Computed values

formula & case & functional & r$_{min}$(N–Be), charge state q = +1 [Å] & off-center displacement of N (charge state +1) [Å] \\
\hline
alpha-BeO & N at the O position & r2SCAN & 1.70 & 0.18 \\